Crystal  Symmetry  Theory  Calculated VBM–CBM gap [eV]
ZnCdBaAs2  Pnma, no. 62  HSE06+D3  1.01
NbSI3  Pna2_1, no. 33  r2SCAN+D4  1.29
ZnMgBaSb2  P3m1, no. 156  DD-r2SCANH with spin-orbit coupling  0.73
SrBe(CN2)2  Pnma  r2SCAN+rVV10  4.01
In4MgP4Te  R3m, no. 160  HSE  1.21
zircon-type VGdO4  -  HSE  4.52
Pt2RuP6  P-31m, no. 162  HSE  0.00
Cd2OSe  I-42d, no. 122  HSE  0.84
Au2CdSiTe4  I-42m, no. 121  r2SCAN+rVV10  0.00
ordered In1.5Al0.5F3  R-3, no. 148  r²SCAN  2.45
ordered CdSe0.75S0.25  Pmn2_1, no. 31  HSEsol  1.62
AuSi2As2P  Cmc21  HSEsol  1.05
IrTe3  P21/c  r2SCAN+rVV10  0.29
Li2CN2  I4/mmm, no. 139  r²SCAN  4.06
KBa11Ru4H24O3F  Pm  r²SCAN  2.52
SnAl3KP4  P3m1, no. 156  HSE  0.40